[DFT-PBEsol] Ta2WMoP4 (P-6m2): elastic modulus C33 = 473.7 GPa, elastic modulus C44 = 206.4 GPa, ν_VRH = 0.247, vL (polycrystal) = 6.230 km/s, transverse acoustic velocity vT in polycrystalline form = 3.611 km/s, Debye temperature (elastic) = 485.9 K
[DFT-PBEsol] ZrTiAg (P4/nmm): elastic modulus C33 = 194.2 GPa, elastic modulus C44 = 57.02 GPa, ν_VRH = 0.327, vL (polycrystal) = 4.954 km/s, transverse acoustic velocity vT in polycrystalline form = 2.513 km/s, Debye temperature (elastic) = 317.2 K
[DFT-PBEsol] In2AlAs3 (P-3m1): elastic modulus C33 = 96.20 GPa, elastic modulus C44 = 37.15 GPa, ν_VRH = 0.354, vL (polycrystal) = 4.143 km/s, transverse acoustic velocity vT in polycrystalline form = 1.969 km/s, Debye temperature (elastic) = 238.7 K
[DFT-PBEsol] TiVInC (P63mc): elastic modulus C33 = 263.1 GPa, elastic modulus C44 = 105.0 GPa, ν_VRH = 0.227, vL (polycrystal) = 6.278 km/s, transverse acoustic velocity vT in polycrystalline form = 3.733 km/s, Debye temperature (elastic) = 513.1 K